First-principles data

Sc3Mg3Pd2 [P4/mmm]; DFT-r2SCAN; density: 4.26 g/cm^3; E_compound − E_competing phases: 18 meV/atom; cohesive energy (E_coh): 3.65 eV per atom; electronic density of states at the Fermi level N(E_F): 0.45 per eV per atom
Cu1 Dy1 Rh1 [No. 74]; DFT-r2SCAN; density: 10.87 g/cm^3; E_compound − E_competing phases: 25 meV/atom; electronic density of states at the Fermi level N(E_F): 0.37 per eV per atom
Au8 Mg1 Sn2 [No. 71]; DFT-r2SCAN; density: 14.40 g/cm^3; E_compound − E_competing phases: 43 meV/atom; cohesive energy (E_coh): 3.39 eV per atom; electronic density of states at the Fermi level N(E_F): 0.28 per eV per atom
LiAu7 [Fm-3m]; DFT-r2SCAN; density: 16.77 g/cm^3; E_compound − E_competing phases: 14 meV/atom; cohesive energy (E_coh): 3.33 eV per atom; electronic density of states at the Fermi level N(E_F): 0.26 per eV per atom
In5 Sb3 Sn1 Te1 [No. 1]; r²SCAN+rVV10; density: 5.60 g/cm^3; E_compound − E_competing phases: 10 meV/atom; cohesive energy (E_coh): 2.96 eV per atom
Ag1 Te1 Y2 [No. 63]; r²SCAN+rVV10; density: 6.39 g/cm^3; E_compound − E_competing phases: 21 meV/atom; cohesive energy (E_coh): 4.52 eV per atom; electronic density of states at the Fermi level N(E_F): 0.57 per eV per atom
rubidium cyanate (RbOCN) [No. 46]; DFT-r2SCAN; density: 2.91 g/cm^3; E_compound − E_competing phases: 29 meV/atom; cohesive energy (E_coh): 5.08 eV per atom
Ag12Zn11In12WSe36 [Cm]; r²SCAN+rVV10; density: 5.72 g/cm^3; E_compound − E_competing phases: 74 meV/atom; cohesive energy (E_coh): 3.22 eV per atom; electronic density of states at the Fermi level N(E_F): 0.07 per eV per atom
Bi1 Gd1 Se3 [No. 160]; DFT-r2SCAN; density: 6.67 g/cm^3; E_compound − E_competing phases: 39 meV/atom; cohesive energy (E_coh): 4.03 eV per atom
tetragonal CaTiO3 [I4/mcm]; DFT-r2SCAN; density: 4.04 g/cm^3; E_compound − E_competing phases: 18 meV/atom; cohesive energy (E_coh): 6.49 eV per atom [lab value: CaTiO3 (perovskite, orthorhombic, Pnma): density = 4.01 g/cm³]
Cd1 In1 Zr2 [No. 123]; DFT-r2SCAN; density: 7.85 g/cm^3; E_compound − E_competing phases: -3 meV/atom; cohesive energy (E_coh): 4.01 eV per atom; electronic density of states at the Fermi level N(E_F): 0.81 per eV per atom
Ga3 Ge1 [No. 225]; DFT-r2SCAN; density: 6.38 g/cm^3; E_compound − E_competing phases: 270 meV/atom; cohesive energy (E_coh): 2.83 eV per atom; electronic density of states at the Fermi level N(E_F): 0.43 per eV per atom
F14 Nb2 Se1 [No. 14]; r²SCAN+rVV10; density: 3.37 g/cm^3; E_compound − E_competing phases: 6 meV/atom; cohesive energy (E_coh): 4.60 eV per atom
Cu3 Pt4 [No. 166]; r²SCAN+rVV10; density: 16.81 g/cm^3; E_compound − E_competing phases: 15 meV/atom; cohesive energy (E_coh): 5.42 eV per atom; electronic density of states at the Fermi level N(E_F): 0.66 per eV per atom
Co1 Zr2 [No. 140]; DFT-PBEsol; density: 7.57 g/cm^3; E_compound − E_competing phases: 0 meV/atom; electronic density of states at the Fermi level N(E_F): 1.33 per eV per atom
Sr3Ge2O7 [P21/c]; r²SCAN+rVV10; density: 4.47 g/cm^3; E_compound − E_competing phases: 13 meV/atom; cohesive energy (E_coh): 5.52 eV per atom
magnesium indium telluride (MgIn₂Te₄) [No. 82]; r²SCAN+rVV10; density: 5.14 g/cm^3; E_compound − E_competing phases: -11 meV/atom; cohesive energy (E_coh): 3.03 eV per atom [lab value: MgIn2Te4 (β-Cu2HgI4 type, I-42m): density = 5.39 g/cm³]
Fe6 Lu1 Sn6 [No. 191]; DFT-r2SCAN; density: 9.01 g/cm^3; E_compound − E_competing phases: 59 meV/atom; cohesive energy (E_coh): 4.05 eV per atom; electronic density of states at the Fermi level N(E_F): 0.42 per eV per atom
Ag1 In1 S5 Zn3 [No. 1]; DFT-r2SCAN; density: 4.48 g/cm^3; E_compound − E_competing phases: 15 meV/atom; cohesive energy (E_coh): 3.24 eV per atom
Ba3 Hf1 O16 Sn12 [No. 6]; DFT-r2SCAN; density: 5.98 g/cm^3; E_compound − E_competing phases: 216 meV/atom; cohesive energy (E_coh): 4.78 eV per atom
Bi7 Cu1 Ni8 Y8 [No. 216]; DFT-r2SCAN; density: 8.48 g/cm^3; E_compound − E_competing phases: 106 meV/atom; cohesive energy (E_coh): 4.38 eV per atom; electronic density of states at the Fermi level N(E_F): 0.18 per eV per atom
CeNb2N4 [Pnma]; DFT-r2SCAN; density: 7.48 g/cm^3; E_compound − E_competing phases: 77 meV/atom; cohesive energy (E_coh): 6.50 eV per atom; electronic density of states at the Fermi level N(E_F): 0.49 per eV per atom
Al35 As18 P18 W1 [No. 6]; r²SCANh; density: 3.24 g/cm^3; E_compound − E_competing phases: 57 meV/atom
ordered Mg₀.₆Cd₀.₄Te [No. 160]; r²SCAN+rVV10; density: 4.58 g/cm^3; E_compound − E_competing phases: 2 meV/atom; cohesive energy (E_coh): 2.89 eV per atom
Ca3 Ni2 Sn3 [No. 63]; DFT-r2SCAN; density: 5.31 g/cm^3; E_compound − E_competing phases: 8 meV/atom; cohesive energy (E_coh): 3.71 eV per atom; electronic density of states at the Fermi level N(E_F): 0.68 per eV per atom
B6 Nb2 V1 [No. 191]; DFT-r2SCAN; density: 6.36 g/cm^3; E_compound − E_competing phases: 14 meV/atom; cohesive energy (E_coh): 6.83 eV per atom; electronic density of states at the Fermi level N(E_F): 0.35 per eV per atom
olivine ferric phosphate [No. 62]; r²SCAN+U; density: 3.64 g/cm^3; E_compound − E_competing phases: -22 meV/atom [lab value: density = 3.69 g/cm³ (η, crystal structure)]
Cs12Pb11AlBr24Cl12 [Cm]; HSEsol; density: 4.80 g/cm^3; E_compound − E_competing phases: 52 meV/atom
Hf2Rh5Ga [Pbam]; DFT-r2SCAN; density: 12.99 g/cm^3; E_compound − E_competing phases: -67 meV/atom; cohesive energy (E_coh): 6.31 eV per atom; electronic density of states at the Fermi level N(E_F): 0.55 per eV per atom
bcc tantalum; DFT-r2SCAN; density: 16.65 g/cm^3; cohesive energy (E_coh): 7.96 eV per atom; electronic density of states at the Fermi level N(E_F): 1.226 per eV per atom [lab value: density = 16654 kg/m³, or 16.654 g/cm³ (bcc, 293 K), cohesive energy = 186.8 kcal/mol (298 K)]
Cd24 Hg7 Pd1 Te32 [No. 3]; r²SCAN+rVV10; density: 6.26 g/cm^3; E_compound − E_competing phases: 30 meV/atom; cohesive energy (E_coh): 2.31 eV per atom; electronic density of states at the Fermi level N(E_F): 0.00 per eV per atom
Pb27Ti2TaO33 [P1]; r²SCAN+rVV10; density: 9.36 g/cm^3; E_compound − E_competing phases: 26 meV/atom; cohesive energy (E_coh): 4.67 eV per atom; electronic density of states at the Fermi level N(E_F): 0.08 per eV per atom